PET-MAD-S 1.6 (machine-learned potential) run on orthorhombic CdZn3S2Te2 [Amm2, no. 38], Imm2 order finished: energy relative to the Cmm2 order = 2.816 meV/atom